1. BiCuSeO (space group P4/nmm), -1% biaxial strain in the (110) plane: vdW-DF strain energy 1.410 meV per atom, average in-plane stress (σxx + σyy)/2 (tensile > 0) -1.175 GPa
2. NiSe (space group P42/mmc), +3% uniaxial strain along [001], other dimensions held: PET-OMat-S (machine-learned potential) strain energy 9.419 meV per atom, σ_uniaxial (tensile > 0) 5.086 GPa
3. Ba₂ZrTiO₆ (space group P4/mmm), -2.4% biaxial strain in the (110) plane, other dimensions held: GGA-PBE (remark: doubtful) strain energy 21.29 meV per atom
4. InGaPAs (space group R3m), +2% biaxial strain in the (0001) plane: GGA-PBE strain energy 7.699 meV per atom, average in-plane stress (σxx + σyy)/2 (tensile > 0) 2.447 GPa
5. hexagonal molybdenum phosphide, +1.2% biaxial strain in the (0001) plane: PET-OMat-S (machine-learned potential) strain energy 4.366 meV per atom, average in-plane stress (σxx + σyy)/2 (tensile > 0) 4.051 GPa
6. ordered Si₀.₅Ge₀.₅ (space group P-6m2), -0.5% biaxial strain in the (10-10) plane: Tersoff (force field) strain energy 0.627 meV per atom, average in-plane stress (σxx + σyy)/2 (tensile > 0) -0.949 GPa
7. TiVCo2Si2 (space group P21/m), +2% biaxial strain in the (001) plane: LDA strain energy 10.58 meV per atom, average in-plane stress (σxx + σyy)/2 (tensile > 0) 7.037 GPa
8. molybdenum disulphide (MoS₂), atomically thin sheet, +1.5% uniaxial strain in its plane, at right angles to a shortest lattice vector: non-SCC DFTB+LJ (tight binding) strain energy 2.971 meV per atom, in-plane uniaxial stress (+ tensile, − compressive) 2.043 N/m
9. PdAuBi₈ (space group C222), -3% biaxial strain in the (100) plane: PET-OMat-S (machine-learned potential) strain energy 12.40 meV per atom, average in-plane stress (σxx + σyy)/2 (tensile > 0) -2.355 GPa
10. Ba₂MnSnO₆ (space group P-3m1), -1% uniaxial strain along [0001]: MACE-MPA-0 (machine-learned potential) strain energy 0.964 meV per atom, σ_uniaxial (tensile > 0) -1.988 GPa
11. GdFeO3-type barium zirconium sulfide, -1.5% biaxial strain in the (010) plane: GGA-PBE strain energy 4.880 meV per atom, average in-plane stress (σxx + σyy)/2 (tensile > 0) -1.964 GPa
12. Ga₄TeSeS₂ (space group P3m1), +1.6% biaxial strain in the (0001) plane, other dimensions held: PBE+D3(BJ) strain energy 4.038 meV per atom, average in-plane stress (σxx + σyy)/2 (tensile > 0) 1.734 GPa
13. TiPdGe (space group P-62m), -1.5% biaxial strain in the (0001) plane: SevenNet-0 (machine-learned potential) strain energy 2.413 meV per atom, average in-plane stress (σxx + σyy)/2 (tensile > 0) -1.711 GPa
14. ZB gallium(III) arsenide, -1% uniaxial strain along [001]: WC strain energy 0.549 meV per atom, σ_uniaxial (tensile > 0) -0.759 GPa
15. Ge7Si9 (space group Pm), +1.2% biaxial strain in the (010) plane: Tersoff (force field) strain energy 3.585 meV per atom, average in-plane stress (σxx + σyy)/2 (tensile > 0) 2.215 GPa
16. Y₄Bi₃Sb (space group Pm-3m), +1.5% shear strain between [110] and [001]: LDA strain energy -0.042 meV per atom, shear stress 0.116 GPa
17. O3-NaScO₂, -1.2% uniaxial strain along [0001]: GGA-PBE strain energy 0.990 meV per atom, σ_uniaxial (tensile > 0) -1.937 GPa
18. Li₃AlAs₂Mo₂O₁₄ (space group P-1), -1.2% uniaxial strain along [001]: SevenNet-0+D3(BJ) (machine-learned potential) strain energy 0.522 meV per atom, σ_uniaxial (tensile > 0) -1.235 GPa
19. GePbCSn (space group P3m1), -1.5% biaxial strain in the (0001) plane: PET-OMat-S (machine-learned potential) strain energy 3.996 meV per atom, average in-plane stress (σxx + σyy)/2 (tensile > 0) -1.743 GPa
20. HfNbO₄ (space group I4₁/amd), -0.75% biaxial strain in the (100) plane: GGA-PBE strain energy 2.258 meV per atom, average in-plane stress (σxx + σyy)/2 (tensile > 0) -4.160 GPa
21. ordered W₀.₅Mo₀.₅Si₂ (space group C2/m), -4.5% biaxial strain in the (001) plane: PET-MAD-S 1.6 (machine-learned potential) strain energy 89.40 meV per atom, average in-plane stress (σxx + σyy)/2 (tensile > 0) -26.31 GPa
22. ordered W₀.₅Mo₀.₅Se₂ (space group P-6m2), +1.6% biaxial strain in the (0001) plane, other dimensions held: rev-vdW-DF2 strain energy 6.838 meV per atom, average in-plane stress (σxx + σyy)/2 (tensile > 0) 3.352 GPa
23. Mg₂PbSn₂S₅ (space group I4/mmm), +1% biaxial strain in the (001) plane: GGA-PBE strain energy 1.705 meV per atom, average in-plane stress (σxx + σyy)/2 (tensile > 0) 1.218 GPa
24. AgO4I (space group I-42m), +1% biaxial strain in the (001) plane: vdW-DF strain energy 0.844 meV per atom, average in-plane stress (σxx + σyy)/2 (tensile > 0) 0.583 GPa